Computed values

At the HSE06 level, indium(I) selenide (In₂Se) (space group C2/m) shows a DOS within ~0.2 eV of EF of 0.170 states/eV per atom. According to PBEsol, beta′-AgCd (under biaxial strain of +2.25% in the (001) plane, other dimensions fixed) has a DOS within ~0.2 eV of EF of 0.262 states/eV per atom, an average electron speed at the Fermi level of 15.00 10⁵ m/s, a ΔE vs. the undeformed cell of 10.34 meV per atom and a ⟨σ∥⟩ (tension positive) of 3.977 GPa. At the r²SCAN level, C2 Si2 Ta1 Ti3 (space group Pmm2) (remark: doubtful: the average over energy may be far from the value at the Fermi level itself, and can even change the other way) shows a DOS within ~0.2 eV of EF of 0.508 states/eV per atom. According to mBEEF, ordered Hf₀.₅Zr₀.₅VN₂ (space group P3m1) has a DOS within ~0.2 eV of EF of 0.367 states/eV per atom, a spin polarization around the Fermi energy of -4.34 % and a max. atomic spin moment ms of 1.740 μB. At the PBEsol level, Cd2 Ru1 Zr6 (space group P6̄2m) shows a DOS within ~0.2 eV of EF of 1.115 states/eV per atom, a G_VRH of 33.15 GPa, a Young's modulus E in the Hill approximation of 89.81 GPa, an elastic modulus C11 of 151.7 GPa, an elastic modulus C12 of 88.45 GPa and an elastic modulus C13 of 80.01 GPa. According to MS-B86bl, O4 Sr2 Ta1 (space group I4/mmm) has a DOS within ~0.2 eV of EF of 0.373 states/eV per atom. At the r²SCAN level, Ge2 Ir2 Mg1 (space group Pmmn) shows a DOS within ~0.2 eV of EF of 0.290 states/eV per atom. At the LAK level, Au2 Pb3 (space group P6₃/mmc) ((0001) biaxial strain, ε = -0.5%) shows a DOS within ~0.2 eV of EF of 0.468 states/eV per atom. According to MN15-L, Co4 Mn1 Ti1 (space group F4̄3m) (remark: doubtful) has a DOS within ~0.2 eV of EF of 0.968 states/eV per atom, a spin polarization around the Fermi energy of -59.69 % and a max. atomic spin moment ms of 4.020 μB. According to HSE06, Al2 Ni1 Pt1 (space group P4/mmm) has a DOS within ~0.2 eV of EF of 0.282 states/eV per atom, an average electron speed at the Fermi level of 9.968 10⁵ m/s and a total energy with respect to the Fm3̄m structure of 34.84 meV per atom. At the vdW-DF3-opt2 level, Hf1 Ni4 Si4 V1 (space group Cmmm) shows a DOS within ~0.2 eV of EF of 0.691 states/eV per atom. According to vdW-DF-cx, Ir2 Np1 Si2 (space group P4/nmm) (ε_[001] = +1.5%, uniaxial) (remark: not the ground state) has a DOS within ~0.2 eV of EF of 1.746 states/eV per atom, a spin polarization around the Fermi energy of 72.04 % and a max. atomic spin moment ms of 3.378 μB. According to AM05, La6C2InSb (space group Fm-3m) has a DOS within ~0.2 eV of EF of 0.578 states/eV per atom. At the PBEsol level, Hf2PtGe (space group P21/m) (on the lattice of Hf2CoGe) shows a DOS within ~0.2 eV of EF of 0.607 states/eV per atom. According to LDA, Pd5Cu (space group Cmmm) (+1.5% biaxial strain in the (001) plane) has a DOS within ~0.2 eV of EF of 1.399 states/eV per atom. According to OFR2, Hf7 Mo1 (space group I4/mmm) has a DOS within ~0.2 eV of EF of 1.508 states/eV per atom. According to r²SCAN, ordered Y₂CoIn₀.₅Ga₁.₅ (space group Cm) (ε_[010] = +1.5%, uniaxial) has a DOS within ~0.2 eV of EF of 0.837 states/eV per atom. At the rSCAN level, IrAgCu2Al4 (space group P3m1) (+1.6% uniaxial strain along [0001]) shows a DOS within ~0.2 eV of EF of 0.222 states/eV per atom. According to optB86b-vdW+SOC, Ag1 Au1 Ti1 (space group I4mm) (using the ScAuAg cell parameters) has a DOS within ~0.2 eV of EF of 0.677 states/eV per atom, a max. atomic spin moment ms of 0.380 μB and a maximum magnitude of the site-projected orbital moment of 0.032 μB. According to LDA, Al3 Co1 Pt1 Rh3 (space group P4mm) (remark: doubtful) has a DOS within ~0.2 eV of EF of 0.749 states/eV per atom. At the r²SCAN level, Li7 Sn1 (space group P1̄) (using the Li₇Al cell parameters) shows a DOS within ~0.2 eV of EF of 0.293 states/eV per atom, a G_VRH of 9.97 GPa, a Young's modulus E in the Hill approximation of 25.94 GPa, a polycrystalline Poisson's ratio ν (Hill average) of 0.301, a longitudinal sound speed in the polycrystalline material of 4.326 km/s and a speed of sound (shear waves, polycrystal) of 2.310 km/s. According to PBEsol, Co3 Fe2 Mn5 (space group P4/mmm) ((100) biaxial strain, ε = -1%) (remark: doubtful: the average over energy may be far from the value at the Fermi level itself, and can even change the other way) has a DOS within ~0.2 eV of EF of 0.964 states/eV per atom. At the WC level, Ni1 Pd4 Se1 (space group C2/m) (using the Pd₄PtSe cell parameters) shows a DOS within ~0.2 eV of EF of 1.024 states/eV per atom. At the PBEsol level, B4 Fe2 Mo1 (space group Immm) ((001) biaxial strain, ε = -1%) shows a DOS within ~0.2 eV of EF of 0.528 states/eV per atom, a spin polarization around the Fermi energy of -61.67 %, a max. atomic spin moment ms of 0.720 μB, a ΔE vs. the undeformed cell of 3.364 meV per atom and a ⟨σ∥⟩ (tension positive) of -6.654 GPa.